DFT results

1. surface reaction BH₂OH_ads → BHOH_ads + H_ads on single-crystal W(110): harmonic transition-state theory on RPBE//rev-vdW-DF2 log10 k_fwd (s⁻¹) at 200 °C 12.6, log10 k_fwd (s⁻¹) at 300 °C 12.8, log10 k_fwd (s⁻¹) at 400 °C 13.0, log10 of the backward rate constant in site⁻¹ s⁻¹ at 300 °C and unit coverages 8.6, log10 of the reactive sticking probability at 300 °C 0.0
2. bond cleavage in Si₂H₆* giving SiH₃SiH₂* + H* on Si-terminated C54-TiSi₂(111) after preadsorption of 8.8 Br atoms nm⁻², lateral cell area: 1.36 nm²: harmonic transition-state theory on r²SCAN+rVV10//rev-vdW-DF2 (remark: the same calculation in rev-vdW-DF2 missed its lab check on clean surfaces' barriers; the surface itself rearranges; the layer has a lower arrangement that the search missed; the search may have missed a lower arrangement of the layer; may include a further rebuilding of the surface; the layer is metastable) log10 k_fwd (s⁻¹) at 200 °C -5.5, log10 k_fwd (s⁻¹) at 300 °C -2.6, log10 k_fwd (s⁻¹) at 400 °C -0.5
3. reaction Ti(N(CH3)2)2Cl2* + H* → Ti(N(CH3)2)Cl2* + HN(CH3)2* on N/Ti-terminated TiN(100): harmonic transition-state theory on optB88-vdW//rev-vdW-DF2 (remark: the same calculation in rev-vdW-DF2 missed its lab check on barriers; the saddle is only one stage's, and another may be higher; DFT didn't follow the whole path) log10 k_fwd (s⁻¹ per site, unit coverages) at 200 °C -2.0, log10 k_fwd (s⁻¹ per site, unit coverages) at 300 °C 0.8, log10 k_fwd (s⁻¹ per site, unit coverages) at 400 °C 2.8, log10 of the backward rate constant in site⁻¹ s⁻¹ at 300 °C and unit coverages 5.1
4. CoH(PF₃)₃(a) → CoH(PF₃)₂(a) + PF₃(a) at the Si-terminated CoSi₂(111) surface: harmonic transition-state theory on r²SCAN+rVV10//rev-vdW-DF2 (remark: the same calculation in rev-vdW-DF2 missed its lab check on barriers) log10 k_fwd (s⁻¹) at 200 °C 3.1, log10 k_fwd (s⁻¹) at 300 °C 5.0, log10 k_fwd (s⁻¹) at 400 °C 6.4, log10 of the backward rate constant in site⁻¹ s⁻¹ at 300 °C and unit coverages -7.0
5. the reaction Ru(acac)3* + H* → Ru(acac)2* + Hacac* on Ru(0001) precovered with 7.5 H per nm², 1.59 nm² cell, Hacac: acetylacetone (enol), acac: acetylacetonate: harmonic transition-state theory on rev-vdW-DF2 (remark: this method missed its lab check on clean surfaces' barriers; the barrier may be too low, as DFT didn't follow the whole path; DFT didn't follow the whole path; may be too fast, as any rise to the separated fragments isn't counted) log10 k_fwd (s⁻¹ per site, unit coverages) at 200 °C 0.4, log10 k_fwd (s⁻¹ per site, unit coverages) at 300 °C 2.6, log10 k_fwd (s⁻¹ per site, unit coverages) at 400 °C 4.2
6. surface reaction CHCHC(O)CCHC* + O* ⟶ CCHC(O)CCHC* + OH* on the Mo(110) slab: harmonic transition-state theory on RPBE//rev-vdW-DF2 log10 k_fwd (s⁻¹ per site, unit coverages) at 200 °C -2.7, log10 k_fwd (s⁻¹ per site, unit coverages) at 300 °C 0.1, log10 k_fwd (s⁻¹ per site, unit coverages) at 400 °C 2.0, log10 of the backward rate constant in site⁻¹ s⁻¹ at 300 °C and unit coverages 6.7
7. elementary step cyclo[CH₂CH₂CH₂CH₂CH₂CH]* → cyclo[CH₂CH₂CH₂CH₂CHCH]* + H* on the Ir(211) surface: harmonic transition-state theory on rev-vdW-DF2 (remark: this method missed its lab check on barriers) log10 k_fwd (s⁻¹) at 200 °C 11.4, log10 k_fwd (s⁻¹) at 300 °C 11.7, log10 k_fwd (s⁻¹) at 400 °C 11.9, log10 of the backward rate constant in site⁻¹ s⁻¹ at 300 °C and unit coverages 4.3
8. splitting of adsorbed N(CH₃)₂ into adsorbed CH₃NCH₂ and one hydrogen adatom on the nitrogen-terminated (10-11) plane of epsilon-phase TaN: harmonic transition-state theory on optB88-vdW//rev-vdW-DF2 (remark: the same calculation in rev-vdW-DF2 missed its lab check on barriers) log10 k_fwd (s⁻¹) at 200 °C 3.4, log10 k_fwd (s⁻¹) at 300 °C 5.0, log10 k_fwd (s⁻¹) at 400 °C 6.1, log10 of the backward rate constant in site⁻¹ s⁻¹ at 300 °C and unit coverages -4.6
9. reaction Pt(acac)2* → Pt(CH3C(O)CHC(CH2)O)(acac)* + H* on Si-terminated PtSi(011) (axes b < a < c), acac: acetylacetonate: harmonic transition-state theory on RPBE//rev-vdW-DF2 log10 k_fwd (s⁻¹) at 200 °C -4.7, log10 k_fwd (s⁻¹) at 300 °C -2.0, log10 k_fwd (s⁻¹) at 400 °C -0.1, log10 of the backward rate constant in site⁻¹ s⁻¹ at 300 °C and unit coverages -22.0, log10 of the reactive sticking probability at 300 °C -16.6
10. breakdown of N₂ already adsorbed on mixed aluminum/scandium-terminated Al₃Sc(111) into 2 adsorbed nitrogen atoms: harmonic transition-state theory on RPBE//rev-vdW-DF2 (remark: the reactant is unbound in this method, so this means little) log10 k_fwd (s⁻¹) at 200 °C 10.3, log10 k_fwd (s⁻¹) at 300 °C 10.8, log10 k_fwd (s⁻¹) at 400 °C 11.2
11. SiCl₃OH(ads) → SiCl₃(ads) + OH(ads) on hexagonal MoSi₂(10-11) (Si termination): harmonic transition-state theory on RPBE//rev-vdW-DF2 (remark: the reactant is unbound in this method, so this means little) log10 k_fwd (s⁻¹) at 200 °C 1.6, log10 k_fwd (s⁻¹) at 300 °C 3.3, log10 k_fwd (s⁻¹) at 400 °C 4.5
12. surface reaction CHC* + O* ⟶ C2* + OH* on the Co(0001) slab: harmonic transition-state theory on r²SCAN+rVV10//rev-vdW-DF2 (remark: the same calculation in rev-vdW-DF2 missed its lab check on barriers) log10 k_fwd (s⁻¹ per site, unit coverages) at 200 °C 1.2, log10 k_fwd (s⁻¹ per site, unit coverages) at 300 °C 3.3, log10 k_fwd (s⁻¹ per site, unit coverages) at 400 °C 4.8, log10 of the backward rate constant in site⁻¹ s⁻¹ at 300 °C and unit coverages 7.1